DFT results

monoclinic hafnia [P21/c], interstitial titanium atom, spin state with total moment 0 μB for defect charge 0 and 1 μB for defect charge -1 by HISS (remark: the spin is unsure; a lower electronic state was found; the host also self-traps holes; such values missed their lab check) → spectral width of the emission at T = 0 K (h⁺ capture, initial q = -1) 0.41 eV